Simulation summary

r²SCAN+rVV10 gives Ge-doped layered hexagonal Zn0.67Mg0.33O with charge-compensating cation vacancies (Ge on 2.08%, vacancies on 2.08% of cation sites), layers held flat (stress-free, Zn30Mg16GeO48 SQS supercell, one configuration) an effective coordination of O atoms of 4.5 and an average bond length lav of O of 2.023 angstrom. r²SCAN+rVV10 predicts that Pb-doped polar orthorhombic Hf0.5Zr0.5O2 (Pca2₁) with Pb on 6.25% of cation sites and charge-compensating vacancies on 3.12% of O sites (stress-free, Hf15Zr15Pb2O62 SQS supercell, one configuration) has an effective coordination of O atoms of 3.3 and an average bond length lav of O of 2.135 angstrom. r²SCAN+rVV10 predicts that Gd-doped polar orthorhombic Hf0.5Zr0.5O2 (Pca2₁) with Gd on 12.5% of cation sites and charge-compensating vacancies on 3.12% of O sites ((111) thin film under 0% biaxial strain, one quasirandom Hf14Zr14Gd4O62 supercell) has an effective coordination of O atoms of 3.3 and an average bond length lav of O of 2.147 angstrom. r²SCAN+rVV10 predicts that Pca2₁ ZrO2 with Ga on 3.12% and Nb on 3.12% of the cation sites (stress-free, Zr30GaNbO64 SQS supercell, one configuration) has an effective coordination of O atoms of 3.3 and an average bond length lav of O of 2.134 angstrom. r²SCAN+rVV10 gives P21/c Hf0.5Zr0.5O2 with 6.25% of the cations replaced by Mg, charge-balanced by O vacancies at 3.12% site concentration (epitaxially strained to the (001) plane of the polar phase at 0% biaxial strain, in its own lowest-energy orientation, single Hf15Zr15Mg2O62 SQS) an effective coordination of O atoms of 3.4 and an average bond length lav of O of 2.126 angstrom. r²SCAN+rVV10 predicts that Mg-doped, O-deficient tetragonal Hf0.5Zr0.5O2 (P42/nmc) with Mg on 3.12% of cation sites and compensating vacancies on 1.56% of O sites (epitaxially strained to the (111) plane of the polar phase at -3% biaxial strain, in its own lowest-energy orientation, single Zr16Hf15MgO63 SQS) (remark: the tetragonal cell is distorted, and is tetragonal only on average) has an effective coordination of O atoms of 3.3 and an average bond length lav of O of 2.126 angstrom. r²SCAN+rVV10 gives Hf0.5Zr0.5O2 in the antipolar Pbca structure with a cation-site Ti doping level of 6.25% (epitaxially strained to the (111) plane of the polar phase at +1% biaxial strain, in its own lowest-energy orientation, single Hf15Zr15Ti2O64 SQS) an effective coordination of O atoms of 3.4 and an average bond length lav of O of 2.139 angstrom. r²SCAN+rVV10 predicts that Y,Ti-codoped t-HfO2 (P42/nmc) with 6.25% Y and 3.12% Ti on the cation sublattice and 1.56% of O sites vacant for charge compensation (stress-free, Hf29Y2TiO63 SQS supercell, one configuration) has an effective coordination of O atoms of 3.3 and an average bond length lav of O of 2.136 angstrom. r²SCAN+rVV10 gives polar orthorhombic (Pca21) Hf0.5Zr0.5O2 with Sc on 6.25% of the cation sites and compensating vacancies on 1.56% of the O sites ((001) film at -1% biaxial strain, one quasi-random Hf15Zr15Sc2O63 cell) an effective coordination of O atoms of 3.4 and an average bond length lav of O of 2.126 angstrom. r²SCAN+rVV10 gives Sc-doped, O-deficient tetragonal Hf0.5Zr0.5O2 (P42/nmc) with Sc on 12.5% of cation sites and compensating vacancies on 3.12% of O sites (epitaxially strained to the (111) plane of the polar phase at 0% biaxial strain, in its own lowest-energy orientation, single Hf14Zr14Sc4O62 SQS) an effective coordination of O atoms of 3.5 and an average bond length lav of O of 2.150 angstrom. r²SCAN+rVV10 gives polar orthorhombic (Pca21) Hf0.5Zr0.5O2 with Ge on 6.25% of the cation sites ((111) thin film under 0% biaxial strain, one quasirandom Hf15Zr15Ge2O64 supercell) an effective coordination of O atoms of 3.2 and an average bond length lav of O of 2.109 angstrom. r²SCAN+rVV10 predicts that P21/c ZrO2 co-doped with 3.12% Al and 3.12% Y on the cation sublattice, charge-compensated by vacancies on 1.56% of O sites (stress-free, Zr30AlYO63 SQS supercell, one configuration) has an effective coordination of O atoms of 3.4 and an average bond length lav of O of 2.133 angstrom. r²SCAN+rVV10 predicts that Ba-doped polar orthorhombic Hf0.5Zr0.5O2 (Pca2₁) with Ba on 3.12% of cation sites and charge-compensating vacancies on 1.56% of O sites ((111) thin film under 0% biaxial strain, one quasirandom Zr16Hf15BaO63 supercell) has an effective coordination of O atoms of 3.3 and an average bond length lav of O of 2.136 angstrom. r²SCAN+rVV10 gives Hf0.5Zr0.5O2 (Pbcn, SG 60) with cerium at 6.25% of cation sites (stress-free, Hf15Zr15Ce2O64 SQS supercell, one configuration) an effective coordination of O atoms of 2.9 and an average bond length lav of O of 2.096 angstrom. r²SCAN+rVV10 gives Li and Sc co-doped wurtzite ZnO (4.17% and 4.17% of cation sites, respectively) (stress-free, Zn44Li2Sc2O48 SQS supercell, one configuration) an effective coordination of O atoms of 4.0 and an average bond length lav of O of 1.968 angstrom. r²SCAN+rVV10 gives P21/c Hf0.5Zr0.5O2 with 6.25% of the cations replaced by Cd, charge-balanced by O vacancies at 3.12% site concentration (stress-free, Hf15Zr15Cd2O62 SQS supercell, one configuration) an effective coordination of O atoms of 3.4 and an average bond length lav of O of 2.133 angstrom. r²SCAN+rVV10 predicts that (La, Mo):HfO2, antipolar orthorhombic Pbca, La/(all cations) = 6.25%, Mo/(all cations) = 3.12% (stress-free, Hf29La2MoO64 SQS supercell, one configuration) has an effective coordination of O atoms of 3.3 and an average bond length lav of O of 2.130 angstrom. r²SCAN+rVV10 predicts that P21/c ZrO2 with 3.12% of the cations replaced by Ca and 3.12% by Mo (stress-free, Zr30CaMoO64 SQS supercell, one configuration) has an effective coordination of O atoms of 3.4 and an average bond length lav of O of 2.134 angstrom. r²SCAN+rVV10 predicts that Y,Si-codoped t-HfO2 (P42/nmc) with 6.25% Y and 3.12% Si on the cation sublattice and 1.56% of O sites vacant for charge compensation (stress-free, Hf29Y2SiO63 SQS supercell, one configuration) has an effective coordination of O atoms of 3.2 and an average bond length lav of O of 2.111 angstrom. r²SCAN+rVV10 gives monoclinic (P21/c) ZrO2 with Gd on 6.25% of the cation sites and Nb on 6.25% of the cation sites (stress-free, one quasi-random Zr28Gd2Nb2O64 cell) an effective coordination of O atoms of 3.4 and an average bond length lav of O of 2.141 angstrom. r²SCAN+rVV10 gives (La, Ta):ZrO2, antipolar orthorhombic Pbca, La/(all cations) = 3.12%, Ta/(all cations) = 3.12% (stress-free, Zr30LaTaO64 SQS supercell, one configuration) an effective coordination of O atoms of 3.4 and an average bond length lav of O of 2.147 angstrom. r²SCAN+rVV10 predicts that polar orthorhombic (space group No. 29) ZrO2 co-substituted with Al (12.5% of cation sites) and Si (6.25% of cation sites) plus compensating O-site vacancies (3.12% of O sites) (stress-free, Zr26Al4Si2O62 SQS supercell, one configuration) (remark: the polar phase is strongly distorted) has an effective coordination of O atoms of 2.8 and an average bond length lav of O of 2.029 angstrom. r²SCAN+rVV10 predicts that Al-doped polar orthorhombic Hf0.5Zr0.5O2 (Pca2₁) with Al on 6.25% of cation sites and charge-compensating vacancies on 1.56% of O sites (epitaxially strained to the (001) plane of the polar phase at +2% biaxial strain, in its own lowest-energy orientation, single Hf15Zr15Al2O63 SQS) has an effective coordination of O atoms of 3.2 and an average bond length lav of O of 2.117 angstrom. r²SCAN+rVV10 gives polar orthorhombic (Pca21) Hf0.5Zr0.5O2 with Ca on 3.12% of the cation sites and compensating vacancies on 1.56% of the O sites ((111) film at -1% biaxial strain, one quasi-random Zr16Hf15CaO63 cell) an effective coordination of O atoms of 3.4 and an average bond length lav of O of 2.131 angstrom. r²SCAN+rVV10 gives polar orthorhombic (Pca21) Hf0.5Zr0.5O2 with Gd on 6.25% of the cation sites and compensating vacancies on 1.56% of the O sites (clamped to the polar phase's (111) plane at +2% biaxial strain, in its own lowest orientation, one quasi-random Hf15Zr15Gd2O63 cell) an effective coordination of O atoms of 3.3 and an average bond length lav of O of 2.151 angstrom. r²SCAN+rVV10 predicts that (Sc, Nb):HfO2, antipolar orthorhombic Pbca, Sc/(all cations) = 3.12%, Nb/(all cations) = 3.12% (stress-free, Hf30ScNbO64 SQS supercell, one configuration) has an effective coordination of O atoms of 3.4 and an average bond length lav of O of 2.128 angstrom. r²SCAN+rVV10 predicts that Al,Sc-codoped t-HfO2 (P42/nmc) with 3.12% Al and 3.12% Sc on the cation sublattice and 1.56% of O sites vacant for charge compensation (stress-free, Hf30AlScO63 SQS supercell, one configuration) (remark: the tetragonal cell is distorted, and is tetragonal only on average) has an effective coordination of O atoms of 3.3 and an average bond length lav of O of 2.116 angstrom. r²SCAN+rVV10 predicts that P21/c HfO2 with 12.5% of the cations replaced by Ga and 12.5% by Ta (stress-free, Hf24Ga4Ta4O64 SQS supercell, one configuration) has an effective coordination of O atoms of 3.3 and an average bond length lav of O of 2.093 angstrom. r²SCAN+rVV10 predicts that polar orthorhombic (Pca21) HfO2 with La on 12.5% of the cation sites and Nb on 12.5% of the cation sites (stress-free, one quasi-random Hf24La4Nb4O64 cell) has an effective coordination of O atoms of 3.1 and an average bond length lav of O of 2.128 angstrom. r²SCAN+rVV10 gives monoclinic (P21/c) HfO2 with Y on 6.25% of the cation sites, Ce on 3.12% of the cation sites and compensating vacancies on 1.56% of the O sites (stress-free, one quasi-random Hf29Y2CeO63 cell) an effective coordination of O atoms of 3.4 and an average bond length lav of O of 2.135 angstrom. r²SCAN+rVV10 gives polar orthorhombic (Pca21) Hf0.5Zr0.5O2 with Ce on 6.25% of the cation sites (epitaxially strained to the (111) plane of the polar phase at -3% biaxial strain, in its own lowest-energy orientation, single Hf15Zr15Ce2O64 SQS) an effective coordination of O atoms of 3.4 and an average bond length lav of O of 2.123 angstrom. r²SCAN+rVV10 predicts that Pca2₁ HfO2 with La on 6.25% and Nb on 6.25% of the cation sites ((001) thin film under +2% biaxial strain, one quasirandom Hf28La2Nb2O64 supercell) has an effective coordination of O atoms of 3.2 and an average bond length lav of O of 2.138 angstrom.